Simulation summary

A missing zinc atom complexed with substitutional fluorine on the oxygen site (v(Zn)–F(O)) in wurtzite ZnO (charge 0, spin 1/2, about C1 symmetry, nucleus: Zn with 4 O at 1.94 to 2.00 Å, 2.0 Å from the atom with the most spin, the higher in isotropic coupling's size of 2 such) was studied in DD-PBE0 on HSE06 geometries, where its ⁶⁷Zn quadrupolar coupling constant CQ equals 16.3 MHz and its spin-up minus spin-down electron count in the atom's Voronoi cell equals 0.006 electrons.
Within r2SCAN on HSE06 geometries, Re on Ga's site in InGaZnO4 in P2/m (Ga and Zn ordered in rows, charge +3, spin 1/2, about Cs symmetry, nucleus: Zn with 4 O at 1.91 to 2.10 Å, 3.34 Å from the atom with the most spin, mean of 2 alike) is found to have a ⁶⁷Zn quadrupolar coupling constant CQ of 19.5 MHz and a spin-up minus spin-down electron count in the atom's Voronoi cell of 0.001 electrons.